DFT results

DFT-r2SCAN run on Mg2Si [Fm-3m], Cu substituting for Mg, 1 in 32 finished: lattice constant a = 6.315 Å, mean distance from the doped site to its 4 nearest neighbours = 2.676 Å, change in volume per atom = -1.072 %
DFT-PBEsol run on CuZn [R-3m, rhombohedral] finished: lattice constant a = 4.111 Å, lattice constant c = 5.066 Å, density = 8.662 g/cm³, mean distance to the nearest neighbour = 2.519 Å, mean distance from Zn to its 8 nearest neighbours = 2.523 Å [expt.: CuZn (zhanghengite, Pm-3m): density 8.32 g/cm³ (calculated from X-ray cell)]